Simulation summary

[vdW-DF] kesterite-type Cu₂ZnGeTe₄, uniaxial strain ε = +0.5% along [001]: E_strained − E_unstrained = 0.075 meV/atom, uniaxial normal stress (compression negative) = 0.156 GPa
[MACE-MPA-0+D3(BJ) (machine-learned potential)] ordered Cd₀.₂₅Hg₀.₇₅S (P-43m, #215), biaxial ε∥ = -3%, (110) plane: E_strained − E_unstrained = 10.66 meV/atom, average in-plane stress (tensile positive) = -2.144 GPa
[HSE06] ordered Ta₀.₅Nb₀.₅As (Imm2, #44), biaxial ε∥ = -2.4%, (001) plane: E_strained − E_unstrained = 22.93 meV/atom, average in-plane stress (tensile positive) = -8.452 GPa
[PET-OMAD-S (machine-learned potential)] Y-Au-Zn compound YAu₂Zn₅ (Immm, #71), biaxial ε∥ = +1.5%, (001) plane: E_strained − E_unstrained = 2.702 meV/atom, average in-plane stress (tensile positive) = 1.642 GPa
[rev-vdW-DF2] γ-GaSe (R3m), +0.8% uniaxial strain along [1-100]: E_strained − E_unstrained = 0.339 meV/atom, uniaxial normal stress (compression negative) = 0.643 GPa
[rev-vdW-DF2] demicheleite-(Br) (BiSBr) (Pnma), +2.4% biaxial strain in the (010) plane: E_strained − E_unstrained = 3.284 meV/atom, average in-plane stress (tensile positive) = 0.842 GPa
[PET-OMat-S (machine-learned potential)] TaNb2Mo8 (C2/m), -1% biaxial strain in the (001) plane: E_strained − E_unstrained = 3.398 meV/atom, average in-plane stress (tensile positive) = -3.283 GPa
[r2SCAN+D3(BJ)] CI₄ (I-42m, #121), +1.6% [110] uniaxial strain, lateral dimensions fixed: E_strained − E_unstrained = 0.369 meV/atom, uniaxial normal stress (compression negative) = 0.217 GPa
[GGA-PBEsol] ordered SrTe₀.₇₅S₀.₂₅ (Pm-3m, #221), uniaxial strain ε = +1% along [001]: E_strained − E_unstrained = 0.865 meV/atom, uniaxial normal stress (compression negative) = 0.839 GPa
[SevenNet-l3i5 (machine-learned potential)] lithium ytterbium silver antimonide LiYbAg₂Sb₂ (P-3m1, #164), (0001)-plane biaxial strain: +3%, cell clamped out of plane: E_strained − E_unstrained = 13.47 meV/atom, average in-plane stress (tensile positive) = 2.990 GPa
[HSE06] Cu2ZnSi2 (C2/m), -1% biaxial strain in the (001) plane (remark: doubtful): E_strained − E_unstrained = 1.670 meV/atom
[MACE-MPA-0 (machine-learned potential)] iridium gold sulfide IrAuS₄ (P2/m, #10), (001)-plane biaxial strain: +2.25%, cell clamped out of plane: E_strained − E_unstrained = 10.23 meV/atom, average in-plane stress (tensile positive) = 3.511 GPa
[SOGGA] RaAs₂O₆ (P-31m, #162), +2.4% [1-100] uniaxial strain, lateral dimensions fixed: E_strained − E_unstrained = 5.395 meV/atom, uniaxial normal stress (compression negative) = 5.478 GPa
[MACE-MPA-0 (machine-learned potential)] cobalt ruthenium nickel silicide Co₃RuNi₄Si₄ (P-1, #2), biaxial ε∥ = -1%, (100) plane: E_strained − E_unstrained = 2.194 meV/atom, average in-plane stress (tensile positive) = -3.134 GPa
[r²SCAN] ordered Cd₀.₆Hg₀.₄Se₀.₄Te₀.₆ (Cm, #8), biaxial ε∥ = -0.8%, (001) plane: E_strained − E_unstrained = 1.151 meV/atom, average in-plane stress (tensile positive) = -0.620 GPa
[LDA] α-BaCu₂Se₂, biaxial ε∥ = -1.5%, (001) plane: E_strained − E_unstrained = 3.977 meV/atom, average in-plane stress (tensile positive) = -2.104 GPa
[LDA] calcium potassium selenide CaK₂Se₂ (P-3m1, #164), biaxial ε∥ = +0.8%, (10-10) plane: E_strained − E_unstrained = 0.494 meV/atom, average in-plane stress (tensile positive) = 0.331 GPa
[BLYP] Mg₆Si₂NF (Fm-3m, #225), biaxial ε∥ = +0.8%, (111) plane: E_strained − E_unstrained = 0.771 meV/atom, average in-plane stress (tensile positive) = 0.933 GPa
[PET-MAD-S 1.6 (machine-learned potential)] V5MnSi2 (P-4m2), -0.75% uniaxial strain along [001]: E_strained − E_unstrained = 0.577 meV/atom, uniaxial normal stress (compression negative) = -2.129 GPa
[PET-OMat-S (machine-learned potential)] TiNiSi-type TiPtGe, biaxial ε∥ = -0.75%, (001) plane: E_strained − E_unstrained = 1.484 meV/atom, average in-plane stress (tensile positive) = -2.019 GPa
[r²SCAN] Cs₂PoI₆ (Fm-3m, #225), (110)-plane biaxial strain: +4.5%, cell clamped out of plane: E_strained − E_unstrained = 11.72 meV/atom, average in-plane stress (tensile positive) = 0.737 GPa
[GGA-PBEsol] Fe-Pd compound FePd₇ (Fm-3m, #225), biaxial ε∥ = +0.75%, (110) plane: E_strained − E_unstrained = 1.540 meV/atom, average in-plane stress (tensile positive) = 2.344 GPa
[SevenNet-0 (machine-learned potential)] U-Fe-Ga compound UFeGa₅ (P4/mmm, #123), uniaxial strain ε = +1% along [110]: E_strained − E_unstrained = 0.399 meV/atom, uniaxial normal stress (compression negative) = 0.740 GPa
[rigid-ion Morse (force field)] lithium magnesium iron oxide LiMgFeO₃ (Imm2, #44), uniaxial strain ε = -0.75% along [001]: E_strained − E_unstrained = 0.375 meV/atom, uniaxial normal stress (compression negative) = -1.843 GPa
[GGA-PBEsol] LaIrAs (I41md), -4.5% uniaxial strain along [100]: E_strained − E_unstrained = 10.59 meV/atom, uniaxial normal stress (compression negative) = -3.660 GPa
[MACE-MPA-0 (machine-learned potential)] Ta-Mo-Fe compound TaMoFe₄ (P-3m1, #164), (0001)-plane biaxial strain: +2.4%, cell clamped out of plane: E_strained − E_unstrained = 16.96 meV/atom, average in-plane stress (tensile positive) = 8.367 GPa
[r²SCAN] lutetium copper oxide LuCuO₂ (R-3m, #166), uniaxial strain ε = -1.6% along [1-100]: E_strained − E_unstrained = 2.172 meV/atom, uniaxial normal stress (compression negative) = -2.562 GPa
[GGA-PBEsol] Ag12CuIn3 (P4/mmm), +2.4% uniaxial strain along [110], other dimensions held (remark: doubtful): E_strained − E_unstrained = 4.801 meV/atom
[rev-vdW-DF2] α-As₂Te₃ (C2/m, #12), uniaxial strain ε = +2% along [001]: E_strained − E_unstrained = 1.251 meV/atom, uniaxial normal stress (compression negative) = 0.727 GPa
[GGA-PBEsol] ordered Co₃Al₀.₅Ga₀.₅ (P4/mmm, #123), (110)-plane biaxial strain: +1.5%, cell clamped out of plane (remark: doubtful): E_strained − E_unstrained = 6.613 meV/atom
[LDA] SrAg₂SeTe (P3m1, #156), biaxial ε∥ = +3%, (10-10) plane: E_strained − E_unstrained = 11.14 meV/atom, average in-plane stress (tensile positive) = 2.367 GPa
[r²SCAN] lanthanum niobium oxide La₃NbO₇ (Cmcm, #63), shear strain of +1.2% between the [001] and [100] directions: E_strained − E_unstrained = 0.613 meV/atom, τ_shear = 1.091 GPa